{"formula": "4H-SiC", "case": "carbon–oxygen defect pair (Cᵢ–Oᵢ), 4H polytype, charge +1, spin 1/2, about Cs symmetry, nucleus: C with 1 C at 1.44 Å and 3 Si at 1.85 to 1.92 Å, 1.44 Å from the atom with the most spin", "xc": "DD-PBE0 on HSE06 geometries", "A_iso(¹³C) [MHz]": -11.2, "b(¹³C) (where A∥ = a + 2b) [MHz]": 7.19, "site spin magnetisation (Voronoi-cell integration) [electrons]": 0.071}